hexagonal gallium nitride, beryllium dopant on a gallium site paired with a calcium dopant on a gallium site (BeGa–CaGa), charge -1, spin 1/2, about C1 symmetry, nucleus: Ga with 4 N at 1.92 to 1.96 Å, 1.96 Å from the atom with the most spin | HSE06 hybrid DFT (remark: the isotropic part lacks core polarization) | ⁶⁹Ga isotropic hyperfine coupling: -96.0 MHz | ⁶⁹Ga anisotropic hyperfine parameter b (A∥ = a + 2b): -1.34 MHz
β-gallium oxide, indium dopant on a gallium site paired with a lithium dopant on a gallium site (InGa–LiGa), charge -1, spin 1/2, on the Ga site with 4 O at a mean 1.84 Å and the Ga site with 6 O at a mean 2.00 Å, about C1 symmetry, nucleus: Ga with 6 O at 1.84 to 2.12 Å, 4.21 Å from the atom with the most spin | HSE06 hybrid DFT (remark: the isotropic part lacks core polarization) | ⁶⁹Ga isotropic hyperfine coupling: -7.05 MHz | ⁶⁹Ga anisotropic hyperfine parameter b (A∥ = a + 2b): 0.39 MHz
zinc-blende gallium arsenide, oxygen dopant on an arsenic site paired with a silicon dopant on an arsenic site (OAs–SiAs), charge -1, spin 1/2, about C1 symmetry, nucleus: Ga with 3 As at 2.46 to 2.47 Å, with the most spin | PBEsol on HSE06 geometries (remark: this charge is never the stable one; the isotropic part lacks core polarization) | ⁶⁹Ga isotropic hyperfine coupling: 1292 MHz | ⁶⁹Ga anisotropic hyperfine parameter b (A∥ = a + 2b): 59.0 MHz